Computed values

LaPaO4 in I41/amd / DFT-r2SCAN / mean specific surface energy of the Wulff polyhedron: 0.75 J m-2 / flatness of the Wulff construction: 1.02 / Wulff shape elongation: 1 / Wulff shape sphericity Ψ: 0.85 / ΔEf (5 nm particle): -3.859 eV per atom
OsRh5P3 in I-4m2 / DFT-r2SCAN / net magnetic moment μ: 0.00 μ_B/atom
SiO2 molecular sieve with the ATO structure at 4 bar and 355 K, Xe/Kr mixture with 20% Xe, desorption pressure 0.02 bar / VASP (PBE-TS) / uptake difference q_ads − q_des: 0.604 mmol/g / fraction desorbed: 59.9 %
PbTaF9 in C2/c / optB86b-vdW / net magnetic moment μ: 0.00 μ_B/atom
Zr2OsPdAs2 in P21/m / DFT-PBEsol / mass density: 10.53 g/cm3 / DOS at EF: 0.24 per eV per atom
Pd3Pb in Pm-3m, interstitial H (H_i) / DFT-r2SCAN / binding energy (BE) of one additional H atom: 0.07 eV / change in cell volume induced by one extra hydrogen atom: 2.0 Å^3 / change in total magnetic moment of the cell on adding one H atom: 0.00 μB
Ga3InAs4 with +1.5% applied strain / VASP (mBJ) / common logarithm of the Auger coefficient for the direct ehh process: -28.38 cm⁶/s / intervalley separation from Γ to the lowest X or L valley: 0.486 eV
Ge in Al40Ga6In1B1N48 at −2% strain / HSE (32% exact exchange) / energy above the strain-free binary end members: 97 meV per cation
BeZr6I12 in R-3, interstitial H (H_i) / r2SCAN+rVV10, against HSE06's band edges / donor depth below Ec: 0.48 eV / interstitial hydrogen acceptor energy EA − EV: 1.40 eV / distance of the deepest charge transition level from the closer band edge: 0.48 eV
CsPdBr3 in Pm-3m, non-spin-polarized / r2SCAN+rVV10 / formation energy from the elements: -1.12 eV per atom
MgZn2F6 (10-11) surface in P-31m / r2SCAN+rVV10 / semi-local DFT electron affinity (EA): 3.80 eV / E_vac − E_VBM (semilocal DFT): 9.08 eV
Li2PdCl6 in R-3 / HSE06+D3 / formation energy from the elements: -1.21 eV per atom